{"formula": "cubic RbPbBr3", "sg": "Pm-3m", "xc": "r2SCAN+rVV10", "density-of-states mass of the electrons [mₑ]": 0.83, "electron mass in the lightest direction [mₑ]": 0.27, "electron mass in the heaviest direction [mₑ]": 0.27, "electrons' distance to the next band at their edge [eV]": 0.00, "density-of-states mass of the holes [mₑ]": 0.16, "hole mass in the lightest direction [mₑ]": 0.17}